DFT results

GGA-PBEsol run on KNbO3 [Pm-3m], +1.5% biaxial strain in the (001) plane (remark: without LO-TO splitting) finished: highest-frequency Γ mode without LO–TO splitting = 487 cm⁻¹; vs lab value: unstrained KNbO3 (cubic, Pm-3m): highest zone-centre phonon 826 cm⁻¹ (710 K, LO3 mode, IR reflectance)
GGA-PBEsol run on TiNbC2 [No. 123] (remark: without LO-TO splitting) finished: highest-frequency Γ mode without LO–TO splitting = 622 cm⁻¹